Calculated properties

When Cr at the Σ11 (113)[1-10] symmetric tilt grain boundary in bcc Mo (substituting on the most open Mo site, one solute atom per 0.99 nm²) is calculated with DFT (r2SCAN) (remark: this method missed its lab check), the energy change on moving the solute from a substitutional site in bulk Mo to the segregation site is -0.30 eV.